## strontium silver germanide SrAg6Ge2 [P4/mmm, No. 123]
derived from r2SCAN and from the RPA on the volume (on r2SCAN's orbitals) results
shrinkage by the RPA: 1.6 %

## silver bismuth telluride Ag3BiTe3 [R-3, No. 148]
derived from r2SCAN and from the RPA on the volume (on r2SCAN's orbitals) results
shrinkage by the RPA: 3.3 %